Calculated properties

r2SCAN+rVV10 run on rhombohedral InPb2TlBr6 in R3, No. 146 finished: E_above_hull = 68 meV/atom, E_coh per atom = 2.93 eV per atom, mass density = 5.50 g/cm³, formation energy with SOC = -0.846 eV per atom
r2SCAN run on hexagonal ordered Hf0.5Ti0.5B2 in P6/mmm, No. 191 finished: density of states at the Fermi level = 0.11 per eV per atom
r2SCAN+U run on tetragonal MoHfGaO6 in P42nm, No. 102 finished: shear modulus = 107 GPa, Young's modulus = 278 GPa, Poisson's ratio ν = 0.30, mass density = 7.23 g/cm³, modulus of hydrostatic compression = 229 GPa, universal anisotropy index A^U = 0.97
r2SCAN run on cubic In7Te in Fm-3m, No. 225 finished: avg. Bader vol. (In) = 27.0 Å3, avg. Bader vol. (Te) = 34.6 Å3
r2SCAN+U shifted to the HSE06 gap run on orthorhombic cesium manganate in Pnma, No. 62 finished: refractive index along the a axis at 589 nm = 1.97, refractive index at 589 nm for light polarized along b = 2.04, refractive index along the c axis at 589 nm = 1.94
r2SCAN run on hexagonal AlPtPdY in P63mc, No. 186 finished: ε2 at 0.5 eV excluding the intraband (Drude) term = 107, ε2 at 0.75 eV excluding the intraband (Drude) term = 50, ε2 at 1 eV excluding the intraband (Drude) term = 28, ε2 at 1.25 eV excluding the intraband (Drude) term = 22, ε2 at 1.5 eV excluding the intraband (Drude) term = 15, ε2 at 2 eV excluding the intraband (Drude) term = 9.0
r2SCAN run on monoclinic LuRbP2O7 in P21/c, No. 14 finished: ∂Eg/∂p = 89.7 meV/GPa, theoretical dE_g/d ln V = -3.36 eV, theoretical slope of the minimum direct gap vs. ln(V/V0) = -5.11 eV, modulus of hydrostatic compression = 37.5 GPa
r2SCAN+rVV10 run on C14H13IN2O3 in P-1 finished: electron effective mass m* = 14.00 m0
r2SCAN+U+rVV10 run on trigonal RuNiKBr6 in P312, No. 149 finished: electron effective mass m* = 26.00 m0
r2SCAN run on tetragonal AgCuSc in P4/mmm, No. 123 finished: average interband dielectric loss factor ε″ over the 800–2500 nm band = 15
r2SCAN run on orthorhombic AgCo2La2 in Cmmm, No. 65 finished: volume = 22.7 Å³ per atom
r2SCAN+rVV10 run on triclinic C24H22FeN4O2 in P-1, No. 2 finished: number of electrons in occupied 2p states per C atom = 2.8, mean energy of the filled carbon 2p states measured from the valence band edge = -5.55 eV, number of electrons in occupied 2p states per O atom = 4.7, mean energy of the filled oxygen 2p states measured from the valence band edge = -3.34 eV
r2SCAN run on monoclinic Zn7Mn3 in C2/m, No. 12 finished: formation energy from the elements = -0.08 eV per atom
r2SCAN run on monoclinic IrNi3B2 in C2/m, No. 12 (remark: metallic, and in good metals electrons carry most of the heat) finished: bulk-to-shear modulus ratio = 3.43, longitudinal speed of sound = 5.54 km/s, transverse acoustic velocity = 2.54 km/s, mean sound velocity vm = 2.86 km/s, ΘD = 395 K, minimum lattice thermal conductivity κ_min = 1.3 W/m-K
r2SCAN+rVV10 run on triclinic C15H12F2N4O in P-1, No. 2 finished: E_above_hull = 326 meV/atom, E_coh per atom = 5.07 eV per atom, mass density = 1.55 g/cm³
r2SCAN+U+rVV10 run on monoclinic CoNaCsBr4 in P21/m, No. 11 finished: Weiss temperature θW = -6.1 K
r2SCAN run on spinel MnCr2S4 in Fd-3m finished: theoretical slope of the minimum direct gap vs. ln(V/V0) = 0.43 eV, logarithmic volume derivative of the magnetic moment = 0.36, modulus of hydrostatic compression = 88.3 GPa
r2SCAN+rVV10 run on tetragonal CoBaSi in P4/nmm, No. 129 (remark: metallic, and in good metals electrons carry most of the heat) finished: bulk-to-shear modulus ratio = 1.88, longitudinal speed of sound = 3.41 km/s, transverse acoustic velocity = 1.90 km/s, mean sound velocity vm = 2.12 km/s, ΘD = 215 K, minimum lattice thermal conductivity κ_min = 0.47 W/m-K
r2SCAN+rVV10 run on rhombohedral PaAg3Rb2Br12 in R-3m, No. 166 finished: silver 4d density of states at the Fermi energy per eV per silver atom = 0.10, protactinium 6d density of states at the Fermi energy per eV per protactinium atom = 0.002, protactinium 5f density of states at the Fermi energy per eV per protactinium atom = 0.011, bromine 4p density of states at the Fermi energy per eV per bromine atom = 0.058
r2SCAN+rVV10 run on orthorhombic ZnCaSrSbAs in Cmc21, No. 36 finished: mh* along a = 0.27 m0, b-axis hole effective mass = 0.90 m0, hole effective mass along the c axis = 1.4 m0
r2SCAN run on monoclinic Al9Pt3Sr2 in C2/c, No. 15 finished: formation energy from the elements = -0.81 eV per atom
HSE06 run on monoclinic PtY2SrO6 in P21/c, No. 14 finished: theoretical Eg^dir = 4.02 eV, theoretical band gap including spin-orbit coupling = 3.72 eV, theoretical min. direct gap (incl. SOC) = 3.92 eV
r2SCAN+rVV10 run on tetragonal zinc tin antimonide in P-4m2, No. 115 finished: zinc 3d density of states at the Fermi energy per eV per zinc atom = 0.001, tin 5s density of states at the Fermi energy per eV per tin atom = 0.007, tin 5p density of states at the Fermi energy per eV per tin atom = 0.006, antimony 5s density of states at the Fermi energy per eV per antimony atom = 0.002, antimony 5p density of states at the Fermi energy per eV per antimony atom = 0.029
r2SCAN run on hexagonal Mn3BaAs3 in P63/m, No. 176 finished: formation energy from the elements = -0.73 eV per atom
r2SCAN run on TiTa3V8 in P3m1 finished: unscreened Drude ħω_p = 2.48 eV, lowest bare plasma energy over all polarisations = 2.22 eV, lowest plasmon energy = 20.27 eV, opaque-surface solar absorptance α_sol = 37 %, luminous transmittance T_lum for a 10 nm thin film = 11 %, width of the hyperbolic region = 0.00 eV
r2SCAN run on LaPd2O4 in I41/a finished: plasma frequency ωp = 1.98 eV, rms band velocity at the Fermi level = 1.83 ×10⁵ m/s, product of resistivity and mean free path = 27.9 ×10⁻¹⁶ Ω m², minimum plasma energy ħω_p = 0.65 eV, largest principal plasma frequency = 2.38 eV, ρλ product along the best axis = 19.8 ×10⁻¹⁶ Ω m²
r2SCAN+U run on AgNiAlF6 in P-31c finished: electron DOS mass mde = 0.37 m0, 300 K effective density of conduction-band states NC = 5.7e+18 cm⁻³, CB1–CB2 separation within the CBM spin channel = 0.47 eV, separation between the spin-up and spin-down conduction band minima = 0.07 eV, effective mass of holes = 7.3 m0, valence-band density-of-states effective mass = 18 m0
r2SCAN run on Ta4RhC2 in Cmcm finished: theoretical band gap including spin-orbit coupling = 0.00 eV
r2SCAN+rVV10 run on triclinic GdRbCl4 in P-1, No. 2 finished: E_above_hull = 17 meV/atom, E_coh per atom = 4.32 eV per atom, mass density = 3.74 g/cm³
r2SCAN run on orthorhombic CaBaGe3 in Cmcm, No. 63 finished: real part of the relative permittivity at 633 nm = 7.1, imaginary part of the dielectric constant at a wavelength of 633 nm = 13
r2SCAN run on orthorhombic PtPdRuTa in Pmmm, No. 47 finished: number of electrons in occupied 5d states per Ta atom = 3.7, centroid of the occupied Ta 5d PDOS (EF = 0) = -3.51 eV, number of electrons in occupied 4d states per Ru atom = 7.4, centroid of the occupied Ru 4d PDOS (EF = 0) = -2.53 eV, number of electrons in occupied 4d states per Pd atom = 9.1, centroid of the occupied Pd 4d PDOS (EF = 0) = -3.94 eV
r2SCAN+U run on trigonal RbFeSe2O8 in P321, No. 150 finished: total magnetic moment per atom = 0.42 Bohr magnetons per atom